DFT results

Calculations on the ordered Mg₀.₅Zn₀.₅O(112̄0) surface (space group #156) (thickness t = 9.9 Å) with PBEsol+D3 yield a calculated band gap Eg of 2.08 eV. When Mg0.5Zn0.5O (alloy) is measured, the band gap is 4.5 eV (film).
Calculations on a (100) film of NaZnSb (about 9 Å thick, with Sn for the outermost Zn) with DFT-PBEsol yield an E_vac − E_CBM of 3.51 eV.